compound  case  functional  remark  E_a,des of the gaseous product at 250 °C (Arrhenius) [eV]  log10 of the rate coefficient for desorption of the gaseous product in s⁻¹ at 250 °C
amorphous SiO2 with 4.1×10¹⁴ OH/cm²  reaction C5H15N2Si* + H* → CH4 + C4H12N2Si* at a full inhibitor layer of tris(dimethylamino)(methyl)silane (bound by SiMe(NMe2)3 + H* → SiC5H15N2* + C2H7N; 1.4 per nm²), cell footprint 1.45 nm²  transition-state theory on rev-vdW-DF2//r2SCAN+rVV10  r2SCAN+rVV10 missed its lab check on layers' densities and losses; one patch of a glass that a learned potential made; the slab has a lower form  0.04  11.8